1. CuBiSF2 (space group Cmcm, no. 63): PBEsol calculated E_gap 1.59 eV